First-principles data

Calculations on Ni5Ga3Sn2 in Cmcm with r²SCAN yield a B0 of 146 GPa.
Calculations on CaMnGa3 in I-4m2 with r2SCAN+SOC yield a magnetocrystalline anisotropy energy per unit volume of -0.24 MJ/m³ and an E_MAE of -0.15 meV per magnetic atom.